Ca$_{4}$Ni$_{3}$PtGa$_{2}$ [#8]
functional: PET-OMat-S (machine-learned potential)
volume per atom: 20.1 A^3/atom